Task: estimate the the study of a defect (r2SCAN, against HSE06's band edges, with one trapped carrier's self-interaction removed) result for a substitutional Li impurity at the Zn site in triclinic V6Al4Ga3Zn10CuN24 (space group P1).
Answer: defect formation energy (DFE) with E_F at the center of the band gap, under defect-favoring growth conditions 0.36 eV

Task: estimate the the study of a defect (r2SCAN+rVV10, against HSE06's band edges) result for an interstitial H atom in orthorhombic HgAgTeI (space group P2_12_12_1).
Answer: defect formation energy (DFE) with E_F at the center of the band gap, under defect-favoring growth conditions 1.72 eV and ΔE_form(H_i, q = +1) at the VBM 0.71 eV

Q: What does the study of a defect (r2SCAN, against HSE06's band edges, with one trapped carrier's self-interaction removed) give for a substitutional As impurity at the Se site in orthorhombic AlAc3Se6 (space group Cmc2_1)?
A: The defect formation energy (DFE) with E_F at the center of the band gap, under defect-favoring growth conditions is 0.85 eV.

Task: estimate the the study of a defect (r2SCAN+rVV10, against HSE06's band edges) result for a substitutional C impurity at the N site in tetragonal CsN3 (space group I4/mcm).
Answer: defect formation energy (DFE) with E_F at the center of the band gap, under defect-favoring growth conditions 1.58 eV

Q: What does the study of a defect (r2SCAN, against HSE06's band edges) give for interstitial Ag in AgAlO2 (space group Pna21)?
A: The defect formation energy (DFE) with E_F at the center of the band gap, under defect-favoring growth conditions is 1.63 eV and the interstitial formation energy at mid-gap (elemental reference) is 1.57 eV.

Q: What does the study of a defect (r2SCAN, against HSE06's band edges) give for a substitutional In impurity at the Ge site in monoclinic Ge5SiAs4 (space group C2/m)?
A: The defect formation energy (DFE) with E_F at the center of the band gap, under defect-favoring growth conditions is 0.99 eV.

Q: What does the study of a defect (r2SCAN, against HSE06's band edges, with one trapped carrier's self-interaction removed) give for a substitutional P impurity at the S site in tetragonal Al4BeTl4Si2S13 (space group I-4c2)?
A: The defect formation energy (DFE) with E_F at the center of the band gap, under defect-favoring growth conditions is 0.43 eV.

Q: What does the study of a defect (r2SCAN+rVV10, against HSE06's band edges, with one trapped carrier's self-interaction removed) give for a substitutional K impurity at the Ba site in cubic HfPtBa2O6 (space group Fm-3m)?
A: The defect formation energy (DFE) with E_F at the center of the band gap, under defect-favoring growth conditions is -0.32 eV.

Task: estimate the the study of a defect (r2SCAN, against HSE06's band edges) result for a substitutional Co impurity at the Ni site in tetragonal AlNiLiO4 (space group P4_122).
Answer: defect formation energy (DFE) with E_F at the center of the band gap, under defect-favoring growth conditions 0.62 eV

Q: What does the study of a defect (r2SCAN+rVV10, against HSE06's band edges, with one trapped carrier's self-interaction removed) give for a substitutional S impurity at the Cl site in triclinic SnPbK2IBrCl4 (space group P-1)?
A: The defect formation energy (DFE) with E_F at the center of the band gap, under defect-favoring growth conditions is 0.39 eV.

Q: What does the study of a defect (r2SCAN, against HSE06's band edges) give for a substitutional Sb impurity at the Ti site in monoclinic SnTiCa2O6 (space group P2_1/c)?
A: The defect formation energy (DFE) with E_F at the center of the band gap, under defect-favoring growth conditions is -0.86 eV.

Q: What does the study of a defect (r2SCAN+rVV10, against HSE06's band edges) give for an interstitial H atom in tetragonal InBe2LiTe4 (space group I-42m)?
A: The defect formation energy (DFE) with E_F at the center of the band gap, under defect-favoring growth conditions is 1.80 eV.

Q: What does the study of a defect (r2SCAN, against HSE06's band edges) give for an interstitial H atom in trigonal SnCa5S6 (space group P-3m1)?
A: The defect formation energy (DFE) with E_F at the center of the band gap, under defect-favoring growth conditions is 1.88 eV.

Task: estimate the the study of a defect (r2SCAN, against HSE06's band edges) result for an interstitial Cu atom in orthorhombic AlBeYO4 (space group Pnma).
Answer: defect formation energy (DFE) with E_F at the center of the band gap, under defect-favoring growth conditions 3.56 eV and E_f(Cu_i) at E_F = E_VBM + E_g/2 with μ_Cu at its elemental value 3.56 eV

Task: estimate the the study of a defect (r2SCAN+rVV10, against HSE06's band edges) result for an interstitial H atom in trigonal W2As3S4 (space group P312).
Answer: defect formation energy (DFE) with E_F at the center of the band gap, under defect-favoring growth conditions 1.75 eV

Task: estimate the the study of a defect (r2SCAN, against HSE06's band edges) result for a Li vacancy in orthorhombic CuLi3O2 (space group Ibam).
Answer: defect formation energy (DFE) with E_F at the center of the band gap, under defect-favoring growth conditions -0.86 eV

Task: estimate the the study of a defect (r2SCAN, against HSE06's band edges, with one trapped carrier's self-interaction removed) result for K on Ba's site in Ba4ZrO6 (space group R-3c).
Answer: defect formation energy (DFE) with E_F at the center of the band gap, under defect-favoring growth conditions -1.33 eV

Q: What does the study of a defect (r2SCAN, against HSE06's band edges) give for an interstitial H atom in orthorhombic AlMgCu2LiTe4 (space group Pnma)?
A: The defect formation energy (DFE) with E_F at the center of the band gap, under defect-favoring growth conditions is 1.26 eV.

Task: estimate the the study of a defect (r2SCAN, against HSE06's band edges) result for a substitutional Ca impurity at the Nd site in trigonal Ir2Nd2BaH12Te (space group P-3m1).
Answer: defect formation energy (DFE) with E_F at the center of the band gap, under defect-favoring growth conditions 1.02 eV

Q: What does the study of a defect (r2SCAN+rVV10, against HSE06's band edges) give for interstitial H in Ga2AlSe3 (space group P-3c1)?
A: The defect formation energy (DFE) with E_F at the center of the band gap, under defect-favoring growth conditions is 1.44 eV.

Task: estimate the the study of a defect (r2SCAN, against HSE06's band edges, with one trapped carrier's self-interaction removed) result for an interstitial H atom in monoclinic Ga2Ge2O7 (space group C2/c).
Answer: defect formation energy (DFE) with E_F at the center of the band gap, under defect-favoring growth conditions -0.41 eV

Task: estimate the the study of a defect (r2SCAN+rVV10, against HSE06's band edges, with one trapped carrier's self-interaction removed) result for a substitutional Zr impurity at the Ta site in tetragonal TaOBr3 (space group P4_2/mnm).
Answer: defect formation energy (DFE) with E_F at the center of the band gap, under defect-favoring growth conditions 1.47 eV

Q: What does the study of a defect (r2SCAN, against HSE06's band edges) give for a substitutional Sn impurity at the In site in orthorhombic In2SeS2 (space group Fddd)?
A: The defect formation energy (DFE) with E_F at the center of the band gap, under defect-favoring growth conditions is -0.11 eV.

Q: What does the study of a defect (r2SCAN, against HSE06's band edges) give for an interstitial H atom in tetragonal Sr3SiO5 (space group P4/ncc)?
A: The defect formation energy (DFE) with E_F at the center of the band gap, under defect-favoring growth conditions is 0.98 eV.

Q: What does the study of a defect (r2SCAN, against HSE06's band edges) give for an interstitial H atom in orthorhombic InS (space group Pnnm)?
A: The defect formation energy (DFE) with E_F at the center of the band gap, under defect-favoring growth conditions is 1.21 eV.

Q: What does the study of a defect (r2SCAN+rVV10, against HSE06's band edges, with one trapped carrier's self-interaction removed) give for a substitutional Li impurity at the Be site in orthorhombic Be3Se2S (space group Imm2)?
A: The defect formation energy (DFE) with E_F at the center of the band gap, under defect-favoring growth conditions is 0.07 eV.

Q: What does the study of a defect (r2SCAN+rVV10, against HSE06's band edges) give for an interstitial H atom in chalcopyrite BeSiAs2 (space group I-42d)?
A: The defect formation energy (DFE) with E_F at the center of the band gap, under defect-favoring growth conditions is 2.18 eV.

Task: estimate the the study of a defect (r2SCAN+rVV10, against HSE06's band edges) result for an interstitial H atom in rhombohedral In3Dy4TlSe8 (space group R-3m).
Answer: defect formation energy (DFE) with E_F at the center of the band gap, under defect-favoring growth conditions 1.02 eV and ΔE_form(H_i, q = +1) at the VBM 2.09 eV

Task: estimate the the study of a defect (r2SCAN, against HSE06's band edges, with one trapped carrier's self-interaction removed) result for a substitutional P impurity at the S site in orthorhombic Ca3GeS4 (space group Pmn2_1).
Answer: defect formation energy (DFE) with E_F at the center of the band gap, under defect-favoring growth conditions 0.99 eV

Q: What does the study of a defect (r2SCAN, against HSE06's band edges, with one trapped carrier's self-interaction removed) give for P on S's site in Mg5CdS6 (space group C2/m)?
A: The defect formation energy (DFE) with E_F at the center of the band gap, under defect-favoring growth conditions is 1.45 eV.

Task: estimate the the study of a defect (r2SCAN+rVV10, against HSE06's band edges) result for an interstitial H atom in tetragonal YLa2O3TeI (space group P4/nmm).
Answer: defect formation energy (DFE) with E_F at the center of the band gap, under defect-favoring growth conditions 1.67 eV

Q: What does the study of a defect (r2SCAN, against HSE06's band edges) give for a substitutional P impurity at the S site in tetragonal TiZnCu2S4 (space group P-42m)?
A: The defect formation energy (DFE) with E_F at the center of the band gap, under defect-favoring growth conditions is 2.56 eV.